Simulation summary

According to r2SCAN, LuNi (space group Cmcm, orthorhombic) has an rms Fermi velocity of 5.00 10⁵ m/s, a Drude plasma frequency for E ∥ a of 4.70 eV, an ω_p (E ∥ b) of 3.60 eV and a plasma energy along the c direction of 5.58 eV. At the r2SCAN level, D03 Cu3Al shows an rms Fermi velocity of 12.46 10⁵ m/s, a Drude plasma frequency for E ∥ a of 9.25 eV, an ω_p (E ∥ b) of 9.25 eV and a plasma energy along the c direction of 9.25 eV. At the r2SCAN level, NbNi (space group R-3m, rhombohedral) shows an rms Fermi velocity of 1.60 10⁵ m/s, a Drude plasma frequency for E ∥ a of 2.18 eV, an ω_p (E ∥ b) of 2.18 eV and a plasma energy along the c direction of 1.79 eV. According to r2SCAN, Ta2Co2AlGe (space group P-4m2, tetragonal) has an rms Fermi velocity of 2.20 10⁵ m/s, a Drude plasma frequency for E ∥ a of 2.68 eV, an ω_p (E ∥ b) of 2.68 eV and a plasma energy along the c direction of 2.94 eV. According to r2SCAN, Ta2FeOsAl2 (space group P4/mmm) has an rms Fermi velocity of 3.96 10⁵ m/s, a Drude plasma frequency for E ∥ a of 4.58 eV, an ω_p (E ∥ b) of 4.58 eV and a plasma energy along the c direction of 2.97 eV. At the r2SCAN level, MoNi12Zn3 (space group P4/mmm) shows an rms Fermi velocity of 2.14 10⁵ m/s, a Drude plasma frequency for E ∥ a of 3.02 eV, an ω_p (E ∥ b) of 3.02 eV and a plasma energy along the c direction of 1.21 eV. According to r2SCAN, Ni8Si (space group I4/mmm, tetragonal) has an rms Fermi velocity of 3.89 10⁵ m/s, a Drude plasma frequency for E ∥ a of 5.38 eV, an ω_p (E ∥ b) of 5.38 eV and a plasma energy along the c direction of 5.65 eV. According to r2SCAN, ThNi2Ir3 (space group P6/mmm, hexagonal) has an rms Fermi velocity of 4.21 10⁵ m/s, a Drude plasma frequency for E ∥ a of 4.29 eV, an ω_p (E ∥ b) of 4.29 eV and a plasma energy along the c direction of 4.44 eV. At the r2SCAN level, MnGaAl2 (space group I4/mmm, tetragonal) shows an rms Fermi velocity of 5.49 10⁵ m/s, a Drude plasma frequency for E ∥ a of 4.66 eV, an ω_p (E ∥ b) of 4.66 eV and a plasma energy along the c direction of 2.82 eV. According to r2SCAN, NiRu4Al5 (space group P4/m) has an rms Fermi velocity of 4.39 10⁵ m/s, a Drude plasma frequency for E ∥ a of 4.80 eV, an ω_p (E ∥ b) of 4.80 eV and a plasma energy along the c direction of 5.69 eV. According to r2SCAN, Ta8Ni3Al13 (space group R-3m, rhombohedral) has an rms Fermi velocity of 3.60 10⁵ m/s, a Drude plasma frequency for E ∥ a of 2.38 eV, an ω_p (E ∥ b) of 2.38 eV and a plasma energy along the c direction of 2.46 eV. At the r2SCAN level, HfNi6Si4 (space group P-6m2, hexagonal) shows an rms Fermi velocity of 2.44 10⁵ m/s, a Drude plasma frequency for E ∥ a of 2.92 eV, an ω_p (E ∥ b) of 2.92 eV and a plasma energy along the c direction of 3.57 eV. According to r2SCAN, Zr3Ni6Si2 (space group Im-3m, cubic) has an rms Fermi velocity of 1.84 10⁵ m/s, a Drude plasma frequency for E ∥ a of 2.28 eV, an ω_p (E ∥ b) of 2.28 eV and a plasma energy along the c direction of 2.28 eV. At the r2SCAN level, β-CoGa shows an rms Fermi velocity of 5.49 10⁵ m/s, a Drude plasma frequency for E ∥ a of 4.61 eV, an ω_p (E ∥ b) of 4.61 eV and a plasma energy along the c direction of 4.61 eV. According to r2SCAN, Co4AlGe3 (space group R3) has an rms Fermi velocity of 4.02 10⁵ m/s, a Drude plasma frequency for E ∥ a of 2.60 eV, an ω_p (E ∥ b) of 2.60 eV and a plasma energy along the c direction of 2.87 eV. At the r2SCAN level, AcAl3 (space group P6_3/mmc, hexagonal) shows an rms Fermi velocity of 5.53 10⁵ m/s, a Drude plasma frequency for E ∥ a of 2.67 eV, an ω_p (E ∥ b) of 2.67 eV and a plasma energy along the c direction of 4.64 eV. At the r2SCAN level, HfCo2Si2 (space group I4/mmm, tetragonal) shows an rms Fermi velocity of 5.05 10⁵ m/s, a Drude plasma frequency for E ∥ a of 3.78 eV, an ω_p (E ∥ b) of 3.78 eV and a plasma energy along the c direction of 5.68 eV. At the r2SCAN level, MnIr5 (space group P2/m) shows an rms Fermi velocity of 4.69 10⁵ m/s, a Drude plasma frequency for E ∥ a of 5.90 eV, an ω_p (E ∥ b) of 6.50 eV and a plasma energy along the c direction of 3.67 eV. According to r2SCAN, LaNi2Ir3 (space group P6/mmm, hexagonal) has an rms Fermi velocity of 4.18 10⁵ m/s, a Drude plasma frequency for E ∥ a of 4.83 eV, an ω_p (E ∥ b) of 4.83 eV and a plasma energy along the c direction of 4.27 eV. According to r2SCAN, Co2AlSi3 (space group Pn-3m, cubic) has an rms Fermi velocity of 4.81 10⁵ m/s, a Drude plasma frequency for E ∥ a of 4.19 eV, an ω_p (E ∥ b) of 4.19 eV and a plasma energy along the c direction of 4.19 eV. At the r2SCAN level, ScHfCuAl3 (space group R-3m, rhombohedral) shows an rms Fermi velocity of 3.71 10⁵ m/s, a Drude plasma frequency for E ∥ a of 3.54 eV, an ω_p (E ∥ b) of 3.54 eV and a plasma energy along the c direction of 3.40 eV. At the r2SCAN level, ScHf3Ni12 (space group Im-3m, cubic) shows an rms Fermi velocity of 4.58 10⁵ m/s, a Drude plasma frequency for E ∥ a of 3.15 eV, an ω_p (E ∥ b) of 3.15 eV and a plasma energy along the c direction of 3.15 eV. According to r2SCAN, Hf2MoAl3 (space group R-3m, rhombohedral) has an rms Fermi velocity of 4.10 10⁵ m/s, a Drude plasma frequency for E ∥ a of 3.25 eV, an ω_p (E ∥ b) of 3.25 eV and a plasma energy along the c direction of 4.75 eV. At the r2SCAN level, ScFeOs2Al2 (space group P-3m1) shows an rms Fermi velocity of 4.86 10⁵ m/s, a Drude plasma frequency for E ∥ a of 3.75 eV, an ω_p (E ∥ b) of 3.75 eV and a plasma energy along the c direction of 2.68 eV. At the r2SCAN level, LuRu2Si2 (space group I4/mmm, tetragonal) shows an rms Fermi velocity of 5.74 10⁵ m/s, a Drude plasma frequency for E ∥ a of 4.35 eV, an ω_p (E ∥ b) of 4.35 eV and a plasma energy along the c direction of 5.39 eV. At the r2SCAN level, LuSc3Al8 (space group R3m) shows an rms Fermi velocity of 4.48 10⁵ m/s, a Drude plasma frequency for E ∥ a of 4.04 eV, an ω_p (E ∥ b) of 4.04 eV and a plasma energy along the c direction of 3.93 eV. At the r2SCAN level, PrRu2Si2 (space group P4/nmm) shows an rms Fermi velocity of 4.38 10⁵ m/s, a Drude plasma frequency for E ∥ a of 4.40 eV, an ω_p (E ∥ b) of 4.40 eV and a plasma energy along the c direction of 3.12 eV. According to r2SCAN, ScNiAl (space group Pnma, orthorhombic) has an rms Fermi velocity of 4.08 10⁵ m/s. At the r2SCAN level, epsilon-Fe5Al8 shows an rms Fermi velocity of 1.23 10⁵ m/s, a Drude plasma frequency for E ∥ a of 1.05 eV, an ω_p (E ∥ b) of 1.05 eV and a plasma energy along the c direction of 1.05 eV. According to r2SCAN, HfNi4Cu (space group F-43m, cubic) has an rms Fermi velocity of 3.51 10⁵ m/s, a Drude plasma frequency for E ∥ a of 3.94 eV, an ω_p (E ∥ b) of 3.94 eV and a plasma energy along the c direction of 3.94 eV. According to r2SCAN, Ti3W2NiCu3 (space group Cmcm, orthorhombic) has an rms Fermi velocity of 3.60 10⁵ m/s. At the r2SCAN level, YCo (space group Pm-3m, cubic) shows an rms Fermi velocity of 4.44 10⁵ m/s, a Drude plasma frequency for E ∥ a of 3.31 eV, an ω_p (E ∥ b) of 3.31 eV and a plasma energy along the c direction of 3.31 eV.